Within HSE06, Si substituting for O in corundum-type Ti2O3 (R-3c) (1 in 24) is found to have a substitution energy E$_{sub}$ of 9.72 eV. Within r²SCAN, iridium replacing cobalt in cubic CoLa$_{3}$Sn (#221) (site fraction 1/8) (remark: doubtful: it includes the strain energy of another functional's geometry) is found to have a substitution energy E$_{sub}$ of -1.00 eV. Zinc replacing indium in hexagonal In$_{3}$Pd$_{2}$Sc$_{3}$ (#189) (site fraction 1/9) was studied in r²SCAN+rVV10 (remark: doubtful: it includes the strain energy of another functional's geometry), where its substitution energy E$_{sub}$ equals 0.55 eV. Within PET-OMAD-S (machine-learned potential), aluminum replacing germanium in tetragonal GeN$_{8}$Y$_{6}$Zn (#111) (site fraction 1/4) is found to have a substitution energy E$_{sub}$ of -1.43 eV.